First-principles data

1. monoclinic ZnTi₂N [C2/m]: r2SCAN magnetization M 0.00 μ_B/atom
2. orthorhombic MgTe₂ [Pnnm]: r²SCAN+rVV10 magnetization M 0.00 μ_B/atom
3. monoclinic SnCd₂GeN₄ [Pc]: r²SCAN+rVV10 magnetization M 0.00 μ_B/atom
4. monoclinic Ni₄Bi₇AsO₂₄ [P2/c]: r²SCAN+U (remark: the magnetic order is undecided) magnetization M 0.00 μ_B/atom
5. monoclinic TiWO₁₀P₂ [P2₁]: r²SCAN+U magnetization M 0.00 μ_B/atom
6. rhombohedral Pd₂La₂Ca [R3̄]: r2SCAN magnetization M 0.00 μ_B/atom
7. tetragonal BeZnMg₂Te₄ [I4̄2m]: r2SCAN magnetization M 0.00 μ_B/atom
8. tetragonal VZrGe [P4/nmm]: r2SCAN magnetization M 0.00 μ_B/atom
9. cubic Pd₂K [Fd3̄m]: r2SCAN magnetization M 0.00 μ_B/atom
10. Rb6Cu3Mn2TaSe4S8 [Fddd]: r2SCAN (remark: the magnetic order is undecided) magnetization M 0.17 μ_B/atom
11. tetragonal SnSi₉ [I4̄m2]: r²SCAN+rVV10 magnetization M 0.00 μ_B/atom
12. orthorhombic BeCdTe₂ [Pna2₁]: r²SCAN+rVV10 magnetization M 0.00 μ_B/atom